1. CdAuSn (F-43m): PET-OMat-S (machine-learned potential) average volume per atom 24.4 A^3/atom
2. Sr$_{3}$Mg$_{2}$Au$_{3}$Sn(010) surface (Amm2), 6.7-Å-thick slab: DFT (r2SCAN) mean nearest-neighbour distance 2.951 angstrom, film thickness measured between the outermost atomic centers 5.257 angstrom, shortest nearest-neighbor distance 2.802 angstrom
3. lithium niobite (P6$_{3}$/mmc), Br substituting for O (BrO), substituted fraction x = 1/16: DFT (r2SCAN) (remark: doubtful) substitution energy E$_{sub}$ 6.04 eV
4. ordered Ba$_{0.5}$Sr$_{0.25}$Ca$_{0.25}$O (P2/m), neutral Ba vacancy (VBa) (site 1 of 2), simulation box of 32 atoms: DSH (remark: doubtful) computed largest energy gap near the Fermi level 2.638 eV
5. NbMo$_{3}$S$_{2}$Se$_{6}$ (P3m1), neutral interstitial Mo (Mo$_\text{i}$), 36-atom cell, μ$_{i}$ = μ$_{i}$(pure element): revTPSS (remark: doubtful: it includes the strain energy of another functional's geometry) formation enthalpy 1.41 eV
6. ordered Ca$_{4}$Mg$_{2.5}$Zn$_{0.5}$ (Cmmm): GAM electronic DOS in a window of about ±0.4 eV centered on the Fermi energy 0.792 states/eV per atom
7. CrMoAs$_{2}$(110) surface (Pmc2$_{1}$), 14.5-Å-thick slab: SCAN+rVV10 (remark: doubtful: it includes the strain energy of another functional's geometry) surface energy 1.01 J m-2
8. Ni3Sn-type Ti$_{3}$In, Cd substituting for In (CdIn), substituted fraction x = 1/6: PET-OMat-S (machine-learned potential) substitution energy E$_{sub}$ 0.69 eV
9. La$_{5}$RuSe$_{4}$(110) surface (I4/m), 13.4-Å-thick slab: DFT (PBEsol) electronic DOS in a window of about ±0.2 eV centered on the Fermi energy 0.659 states/eV per atom
10. Sr$_{2}$ZnGa$_{4}$Ge$_{3}$ (P-4m2), neutral Ga vacancy (VGa) (site 3 of 3), simulation box of 30 atoms: DFT (r2SCAN) mean radial shift ⟨Δr⟩ of the defect's first neighbours (negative if inward) -0.027 angstrom, maximum host-atom displacement 0.168 angstrom
11. Sc2RuAl3 (P63/mmc), (10-10) surface, 13.7 Å film: DFT (r2SCAN) electronic DOS in a window of about ±0.2 eV centered on the Fermi energy 0.688 states/eV per atom
12. Ba2AlTe4 (P21/m), neutral Al vacancy, 28-atom cell, from the pure elements: DFT (PBEsol) (remark: doubtful) formation enthalpy 3.29 eV
13. Mn$_{6}$BGe$_{2}$ (P-62m), neutral Mn vacancy (VMn) (13-fold site), 27-atom cell, μ$_{i}$ = μ$_{i}$(pure element): r2SCAN+rVV10 (remark: doubtful: it includes the strain energy of another functional's geometry) formation enthalpy 1.59 eV
14. BaSr$_{2}$Ca$_{3}$ (P4/mmm), neutral Ba vacancy (VBa), simulation box of 24 atoms: r2SCAN+SOC electronic DOS in a window of about ±0.4 eV centered on the Fermi energy 1.402 states/eV per atom
15. Hf$_{2}$CN(001) surface (I4$_{1}$/amd), 9.1-Å-thick slab: DFT (r2SCAN) mean nearest-neighbour distance 2.212 angstrom, film thickness measured between the outermost atomic centers 6.997 angstrom, shortest nearest-neighbor distance 2.119 angstrom
16. ordered Hf$_{0.5}$Zr$_{0.5}$N (P-6m2): DFT (r2SCAN) unit cell dimension a 3.164 angstrom, unit-cell edge length c 5.460 angstrom